First-principles data

With HSE06@PBE, we obtain for trigonal Ga4SeS3 (#156) (-1.6% isotropic strain within the (0001) plane) a computed band gap of 2.25 eV.